DFT results

According to DFT-PBEsol, Mg2Ba3As4 (#12) has a V/N of 29 Å3/atom.
According to DFT-r2SCAN, InZn2Ti3 (#123) has a N(E) within ~0.2 eV of EF of 1.007 states/eV per atom.